Within r2SCAN+rVV10, without spin-orbit coupling, averaged at 300 K, over all directions, PrMnO4 (space group I41/amd) is found to have a mean hole mass of 3.65 mₑ.
Within r2SCAN+rVV10, averaged at 300 K, KSn(SO4)F (space group P-1) is found to have a mean hole mass of 1.28 mₑ.
Within r2SCAN+rVV10, averaged at 300 K, CdGa4Sb4Se (space group R3m, rhombohedral) is found to have a mean hole mass of 0.40 mₑ.
Within r2SCAN, averaged at 300 K, over all directions, BaB2Se6 (space group Cmce, orthorhombic) is found to have a mean hole mass of 0.78 mₑ.
Tl2PbCr2O8 (space group R-3m, rhombohedral) was studied in r2SCAN+rVV10, without spin-orbit coupling, averaged at 300 K, over all directions, where its mean hole mass equals 1.92 mₑ.
Within r2SCAN, without spin-orbit coupling, averaged at 300 K, over all directions, GaGeO3 (space group P-31m) is found to have a mean hole mass of 0.94 mₑ.
Within r2SCAN+rVV10, averaged at 300 K, thortveitite-type indium disilicate is found to have a mean hole mass of 5.39 mₑ.
Within r2SCAN, averaged at 300 K, over all directions, InSiS3 (space group P-31m, trigonal) is found to have a mean hole mass of 1.69 mₑ.